Within r²SCAN + SOC, monoclinic Be2Si2AsP3 (space group C2) is found to have a thermoelectric power of the undoped crystal along its lowest-resistivity direction at 600 K of -173 μV K⁻¹, a Seebeck coeff. (intrinsic, 2nd most conductive direction, 600 K) of 119 μV K⁻¹ and a thermoelectric power of the undoped crystal along its least conducting principal axis at 600 K of 89 μV K⁻¹.
The 193Ir nuclear gamma resonance (NGR) spectrum of cubic ZnIrLa4 (space group F-43m) was studied in r²SCAN, where its electric quadrupole splitting at the iridium nucleus equals 4.09 mm/s, its principal component of the electric field gradient at the iridium site equals 26.5 ×10²¹ V/m² and its Ir quadrupolar asymmetry parameter η_Q equals 0.00.
Within r²SCAN, tetragonal IrRuSnO6 (space group P42nm) is found to have a principal component of the electric field gradient at the iridium site of -25.7 ×10²¹ V/m², an Ir quadrupolar asymmetry parameter η_Q of 0.81, a size of the Ir NMR quadrupolar coupling C_Q of 508 MHz and a position of the highest-frequency peak in the iridium NQR spectrum of 280 MHz.
Within r²SCAN, orthorhombic Sn2IrSc (space group Cmcm) is found to have a size of the Ir NMR quadrupolar coupling C_Q of 248 MHz and a position of the highest-frequency peak in the iridium NQR spectrum of 127 MHz.